First-principles data

formula  symmetry  system  method  remark  result
TaWSe₃S  Pm  (001) biaxial strain, ε = -1.5%  rVV10  doubtful: the cells may differ in a second way, such as a distortion that only some of them made, so their differences needn't come from the stated change; without LO-TO splitting  highest phonon wavenumber at q = 0 (without LO–TO splitting) 346 cm⁻¹
KAuI₂  C2/m  -  DFT (PBEsol)  -  static dielectric constant ε_0 4.1